At the TPSS level, the (110) surface of tiemannite (mercuric selenide) (6.6 Å thick) (remark: doubtful: it includes the strain energy of another functional's geometry) shows an E$_{surf}$ of 0.14 J m⁻². According to MACE-MPA-0 (machine-learned potential), the (110) half-Heusler AuPbY surface (14.3 Å thick) has an E$_{surf}$ of 0.85 J m⁻².